First-principles data

## ZrHfN2O in I4mm, at 3 GPa
MS0 results
volume: 17.1 A^3/atom

## InGa3PBi3 in Amm2
TASK results
density of states N(E) averaged over approximately EF ± 0.2 eV: 0.113 states/eV per atom

## ordered Sc0.5In0.5N in P4/nmm, +1.5% biaxial strain in the (001) plane
SevenNet-0 (machine-learned potential) results
strain energy: 4.627 meV atom⁻¹
average in-plane stress (tensile positive): 3.913 GPa

## B1 InP, -2.25% uniaxial strain along [111]
PET-OMat-S (machine-learned potential) results
strain energy: 2.251 meV atom⁻¹
tension-positive uniaxial stress: -1.532 GPa